[transition-state theory on rev-vdW-DF2//r2SCAN+rVV10] otherwise Cl-covered Ge(001)-2×1, reaction SiH3Cl(g) → SiH2Cl* + H* (dissociative adsorption) at the two atoms of one dimer (bare Ge and bare Ge), 2.56 nm² cell (remark: r2SCAN+rVV10 missed its lab check on barriers): log10 of the rate of crossing the barrier in s⁻¹ (from the gas at 1 Torr, per free site, 300 °C) = -0.2, log10 of the rate of crossing the barrier in s⁻¹ (from the gas at 1 Torr, per free site, 400 °C) = 0.1, log10 of the rate of crossing the barrier in s⁻¹ (from the gas at 1 Torr, per free site, 500 °C) = 0.4, log10 of the rate constant of crossing the barrier in s⁻¹ (from the adsorbed state, 300 °C) = 6.6, log10 of the rate constant of crossing the barrier in s⁻¹ (from the adsorbed state, 400 °C) = 7.5, log10 of the rate constant of crossing the barrier in s⁻¹ (from the adsorbed state, 500 °C) = 8.1
[DD-RSH-CAM] MgZnO2 (Pmc21), Pd_i, atomically ordered alloy (remark: a lower state may be missing; less sure for a partly filled d or f shell; the host's gap may be too wide; this method missed its lab check): transition level above valence band (+1/0) = 3.84 eV, transition level below conduction band (+1/0) = 1.89 eV
[harmonic transition-state theory on rev-vdW-DF2] Ti(CH3)Cl* → Ti(CH3)* + Cl* on the Al-terminated Al3Ti(110) surface with 5.7 Al(CH3)/nm² preadsorbed, slab area 1.4 × 10⁻¹⁴ cm² per cell (remark: this method missed its lab check on clean surfaces' barriers; the layer has a lower arrangement that the search missed; the barrier may be too high, as the path starts above the reactants' lowest state; the layer rearranges into a higher form than its reference, and a lower one may exist; the search may have missed a lower arrangement of the layer): log10 of the forward rate constant in s⁻¹ (200 °C) = 2.9, log10 of the forward rate constant in s⁻¹ (300 °C) = 4.6, log10 of the forward rate constant in s⁻¹ (400 °C) = 5.8
[rev-vdW-DF2] dissociation of adsorbed N2H4 into adsorbed NH2NH and H on CH2CHCH2-precovered Rh(211) (2.8 CH2CHCH2 per nm²), slab area 1.07 × 10⁻¹⁴ cm² per cell: N-H distance in the transition state (breaking bond) = 1.57 Å, magnitude of the transition state's imaginary frequency (rigid slab) = 944 cm-1, net Bader charge on the adsorbate in the transition state = -0.03 e, zero-point correction to the forward barrier = -0.23 eV
[HSE06-D3(BJ)//r2SCAN+rVV10] otherwise unpassivated GaN(10-10) surface, reaction SiH2Cl2(g) + NH2* → NH(SiH2Cl)* + HCl(g) (exchange with a surface group; the two bonds swap partners) at a surface Ga atom, H on an adjacent N, 1.32 nm² surface cell (remark: not checked against measurements): adsorption energy before reaction (negative if bound) = -1.29 eV, reaction energy (from the separated reactants to the separated products) = -0.54 eV, reaction energy (from the separated reactants to the adsorbed products, before desorption) = -0.87 eV, desorption energy of the gaseous product = 0.33 eV
[RPBE//r2SCAN+rVV10] fluorinated α-Al2O3(0001) with 15.3×10¹⁴ F/cm², ligand transfer F* + GaCl3 → Cl* + GaFCl2, which hands Cl to a top Al atom (originally bonded to 3 O and 3 F), periodic surface cell, 1.37 nm² in area (remark: not checked against measurements): adsorption energy before reaction (negative if bound) = 0.21 eV, reaction energy (from the separated reactants to the separated products, in the surface's lowest form found) = 1.62 eV
[RPBE on rescaled PBEsol geometries] Co (301) (Fm-3m), vicinal to (100), no surface reconstruction (remark: not checked against measurements): surface energy = 2.36 J/m2; vs experiment: Co (Fm-3m): mean surface energy = 2.282 J/m² (high temperature, near melting point)
[RPBE] bcc Ta, Nb_Ta-Va_Ta complex, ground-state configuration along the migration path (remark: a rival form or path lies close; the same calculation in PBEsol missed its lab check): relaxation volume = -8.3 Å³
[TASK] interstitial O near the interface of Al2O3 on GaN(0001), 3.8 Å into the amorphous Al2O3 from interface 1, the Ga face, (0001), of GaN against Al2O3, bonded to 2 Al + 1 Ga at charge 0, bonded to 2 Al + 1 Ga at charge -2 (remark: one site in one model; one charge is only metastable; includes a wider rearrangement of the stack; the defect moves or rebonds away from this site; the same calculation in HSE06 missed its lab check): transition level above valence band of GaN (-1/-2) = -0.04 eV
[HSE] Si,Ti-codoped polar orthorhombic ZrO2 (Pca2₁) with 3.12% Si and 3.12% Ti on the cation sites, no applied stress, one SQS realization with cell contents Zr30SiTiO64 (remark: the polar phase is strongly distorted; linear only in small fields): mean static permittivity (at fixed strain) = 35.0, static permittivity along the long axis a (at fixed strain) = 20.0, static permittivity along b (at fixed strain) = 34.5, static permittivity along the polar axis c (at fixed strain) = 50.5
[HISS] O_i near the a-Al2O3/a-InGa3Zn2O8 interface, 0.2 Å from interface 1 inside amorphous Al2O3, coordinated by 1 Ga + 1 O in the +1 charge state and by 2 Ga + 1 Zn in the -2 state (remark: one site in one model; its depth differs with its charge; the same calculation in HSE06 missed its lab check): transition level above valence band of amorphous InGa3Zn2O8 (0/-2) = 2.79 eV
[r²SCAN] Ta2AlC (P63/mmc), N at a vacancy trap on the C sublattice, relative to the defect-free crystal, N adjacent to 6 Ta, NH3 as N source and H2 as by-product, pure C as reservoir for the removed C (remark: not checked against measurements): solution energy (without zero-point energy) = 0.61 eV, solution energy (with zero-point energy) = 0.19 eV
[r2SCAN ΔSCF] zinc-blende GaAs (F-43m), Cd on Ga's site, charge -1, atom: Ga with 4 As at 2.41 to 2.47 Å, 4.0 Å from the defect (remark: such values missed their lab check, which had only other elements; one k-point can split like atoms by about 0.3 eV): core-level Ga 2p binding-energy shift (relative to the perfect crystal) = -0.28 eV, initial-state part of the Ga 2p shift (relative to the perfect crystal) = -0.28 eV, final-state (screening) part of the Ga 2p shift (relative to the perfect crystal) = 0.00 eV
[HSE] monoclinic HfO2 (P21/c), Lu on Hf's site next to Lu on Hf's site, charge -1, spin 1/2, about C1 symmetry, nucleus: O with 3 Hf at 2.05 to 2.15 Å, 2.68 Å from the atom with the most spin (remark: this charge is never the stable one): net p spin on the atom (in its PAW sphere) = 0.065 electrons
[r2SCAN + T-matrix] c-BP, Cu on the B site, charge state -2 (remark: not checked against measurements): lowest resonant phonon-scattering frequency (sharp or broad, from the scattering phase shifts) = 4.8 THz
[r2SCAN+rVV10] H/Si(110) at a coverage of one H on every top-layer Si atom, etch step (*Si)Si(OH)3 + H2O2(g) → *Si(OH) + Si(OH)4(g) (H2O2 breaking the last Si-Si back bond; once the site has reacted with 2 H2O), simulation box with 1.25 nm² in-plane area: change in the cell's outward dipole (at the transition state, from the surface before the step) = 0.00 e Å
[RPBE//rev-vdW-DF2] reaction CH4* → CH3* + H* on Al-terminated γ-TiAl(110) precovered with 4.4 Al(CH3) per nm², slab area 1.37 × 10⁻¹⁴ cm² per cell (remark: the reactant is unbound in this method, so this means little): activation barrier from the adsorbed reactant = 2.07 eV
[GGA-PBEsol] hydroxylated (101) face of α-cristobalite SiO2 with 4.9 OH nm⁻² present as single silanols, band of the symmetric Hf-N stretch of N bonded to two C and Hf (mixed with the rock of CH3 bonded to N; symmetric N-C stretch of CH3 bonded to N; one mode per cell) at the reacting site after the step Zn-O-H* + Hf(NMe2)4 → Zn-O-Hf(NMe2)3* + HNMe2 (earlier: ZnMe2 binds at O-H and loses Me as CH4, then H2O replaces the grafted group's Me with OH, releasing CH4), computational cell 1.6 nm² in area (remark: the product may have lower forms): mean length of the stretching bonds = 2.035 Å
[r2SCAN ΔSCF on r2SCAN+rVV10 geometries] bare Mo(110) slab, C atom (in C4H12N2Ti; bonded to 3 H and N; C-N 1.44 Å) of the adsorbed product of the step Ti(NMe2)3* → Ti(NMe2)2* + NMe2* (earlier: Ti(NMe2)4 dissociates at its bond to NMe2), areal coverage of 0.89 per square nanometer (remark: its lab check passed, but had no case like this; the product may have lower forms; the hole is probably overscreened in this small cell): core-level C 1s binding energy (from the Fermi level, calibrated to one measured line) = 285.65 eV
[r²SCAN] Pca2₁ Hf0.25Zr0.75O2 with 12.5% Sc on cation sites, compensated by vacancies on 3.12% of O sites, zero stress, single Zr21Hf7Sc4O62 SQS, single domain, axis 1 ∥ long axis, axis 3 ∥ P (fluorite reference) (remark: not checked against measurements): elastic constant C11 = 313 GPa, elastic constant C22 = 383 GPa, elastic constant C33 = 397 GPa, elastic constant C23 = 129 GPa, elastic constant C13 = 97 GPa, elastic constant C12 = 127 GPa
[r²SCAN] a-InGaO (In:Ga = 2:1), O atom (bonded to 1 In and 2 Ga at 1.83 to 2.31 Å), quenched structure 4, no defects (remark: such values missed their lab check; a learned potential made the glass): quadrupole coupling C_Q of ¹⁷O = 5.15 MHz, field-gradient asymmetry η = 0.51
[ωB97M-V/C-PCM//B3LYP-D4] F⁻-mediated splitting of HfF3-OHf(OH)3 (HfO2 model cluster) at its Hf–O bond under aqueous conditions, 1 M etchant, 3 extra explicit solvent waters, competing path to the lowest found, bond from metal to incoming group forms first (remark: this method missed its lab check; the metal has fewer neighbors than in many solids, so may react far more easily than its film; the metal may hold too few waters; ωB97M-V's barriers on metals are below measured ones; forms with a further bridge, which can be much lower, were left out): Gibbs energy barrier at 25 °C (largest rise from the reactants or any minimum reached first) = 81.3 kJ/mol
[PBEsol on HSE06 geometries] beta-Ga2O3 (C2/m), Al_Ga-Mg_Ga complex, charge 0, spin 1/2, on the Ga site with 6 O at a mean 2.00 Å and the Ga site with 6 O at a mean 2.00 Å, about C1 symmetry, nucleus: Ga with 4 O at 1.81 to 1.93 Å, 1.93 Å from the atom with the most spin: quadrupole coupling eQVzz/h of ⁶⁹Ga = 26.2 MHz, net spin on the atom (in its Voronoi cell) = -0.003 electrons
[rev-vdW-DF2] dmpd adsorbed on Ru(10-15) precovered with 13.3 O per nm², 1.35 nm² cell, dmpd: 2,4-dimethylpentadienyl (remark: the layer rearranges into a higher form than its reference, and a lower one may exist; the search may have missed a lower arrangement of the layer): shortest bond from adsorbate C to surface Ru = 2.24 Å, longest C-C bond length within the adsorbate = 1.50 Å